Calculated properties

Compound  Space group  Case  Method  Remark  Result
SrH4O2BrCl  Cm  -  HSE06  -  average volume per atom 20 Å3/atom
SrAgO2  C2/m  [001] axis strained uniaxially by +1.2%  r²SCAN  doubtful  mean electronic dielectric constant ε∞ 9.073; zero-frequency electronic refractive index (directional average) 3.012